- β-cristobalite SiO₂ (I4̄2d, no. 122): SevenNet-l3i5 (machine-learned potential) energy of formation -2.8 eV/atom; vs observed: SiO2 (quartz, P3121): formation enthalpy -3.034 eV/atom (298 K)